Formula	Symmetry	Case	Method	Remark	Result
LuMn2Al5	I4/mmm, No. 139	-	PBEsol+DMFT	-	highest long-lived on-site d-electron moment in the paramagnetic (PM) phase 2.633 μ_B; largest unscreened (instantaneous) d-shell local moment 3.023 μ_B
CrTl	Fd-3m	-	HSE06 hybrid DFT	-	lowest Γ-point phonon frequency excluding acoustic modes (imaginary reported as negative) 78.63 cm^-1
CuFeBr2I2	P1, No. 1	-	r2SCAN meta-GGA	-	B0 9 GPa
PdNi4Cu4In3	P3m1, No. 156	at 6 GPa	AM05	-	density of electronic states g(E) within roughly 0.4 eV on either side of the Fermi level 0.523 states/eV per atom
MgMn4S3Se2	R3m	-	MACE-MPA-0 (machine-learned potential)	not the ground state	elastic stiffness coefficient c44 9.80 GPa; Voigt-Reuss-Hill Poisson ratio ν_VRH 0.371; polycrystalline P-wave velocity 4.073 km s⁻¹; vt (polycrystal) 1.845 km s⁻¹; elastic Debye temperature θD 213.8 K
C26H28N4O2	P2_1/c, No. 14	at 1 GPa	ωB97X	-	calculated bandgap 6.91 eV
Ba2CoOsO6	P4/mmm, No. 123	67% unlike-species pairs, P4/mmm ordering	WC	-	density of electronic states g(E) within roughly 0.4 eV on either side of the Fermi level 0.625 states/eV per atom; spin polarisation of the electronic states near the Fermi level -9.41 %; max. atomic spin moment ms 2.433 μ_B
RbBrCl2	R-3m, No. 166	-	HSE06 hybrid DFT	-	calculated bandgap 3.77 eV
IrRhZnAl	P4_222, No. 93	-	DFT (PBEsol)	-	energy relative to the ordered F-43m structure 2.295 meV per atom
Ca4AgO5	I4/m, No. 87	-	HSE06 hybrid DFT	-	calculated bandgap 0.00 eV
Sr3As2O8	R-3m, No. 166	-	HSE06@PBE	-	calculated smallest valence-to-conduction band gap at the same k-point 6.101 eV
CdBH5	C2/c	-1% biaxial strain in the (001) plane	DFT-LDA	-	harmonic mean of the directional hole effective masses 0.978 m_0
PbV5Ge6	C222, No. 21	same cell size and shape as PbSi5Ge6	r2SCAN meta-GGA	-	avg. NN distance rNN 2.639 angstrom; mean distance between the vanadium site and the 4 closest atoms 2.678 angstrom
PdAlSn	R3m, No. 160	same cell size and shape as PdInSn	r2SCAN meta-GGA	-	density of electronic states g(E) within roughly 0.2 eV on either side of the Fermi level 0.462 states/eV per atom; mean Fermi velocity ⟨vF⟩ 7.122 10⁵ m/s
stannite CuMn2InSe4	-	-	HSE06 hybrid DFT	-	enthalpy of formation -0.82 eV per atom
ordered Cd0.75Mg0.25S0.5Te0.5	R3m, No. 160	-	HISS+SOC	-	electron effective mass 0.17 m_0